Task: estimate the r2SCAN result for the (100) surface of Hf2TiCrN4 (I-4m2) (8.8 Å film).
Answer: mean distance to the closest neighbouring atom 2.102 Å, distance between the top and bottom atomic planes of the slab 6.782 Å and min. internuclear distance 1.991 Å

Task: estimate the r2SCAN result for Ag3CaIn(100) surface (I4mm) (8.2 Å thick layer).
Answer: mean distance to the closest neighbouring atom 2.826 Å, distance between the top and bottom atomic planes of the slab 6.860 Å and min. internuclear distance 2.739 Å

Q: What does HSE06 give for AlAs4In4P(100) surface (I-4m2) (4.2 Å thick layer)?
A: The mean distance to the closest neighbouring atom is 2.510 Å, the distance between the top and bottom atomic planes of the slab is 2.928 Å and the min. internuclear distance is 2.393 Å.

Q: What does HSE06 give for Cs2I3K(11-20) surface (P-3m1) (5.2 Å thick layer)?
A: The mean distance to the closest neighbouring atom is 3.550 Å, the distance between the top and bottom atomic planes of the slab is 2.626 Å and the min. internuclear distance is 3.396 Å.